First-principles data

optB86b-vdW run on Pt3TeSe3S2 (Cm) finished: average DOS within approximately ±0.2 eV of the Fermi level = 0.200 states/eV per atom